Simulation summary

Calculations on Nb3Al5 intermetallic (space group #42) with HSEsol yield an atomic volume of 16 Å³ per atom.

Calculations on Cd2Zn4S3Se3 (space group #156) with DFT (r2SCAN) yield an atomic volume of 23 Å³ per atom.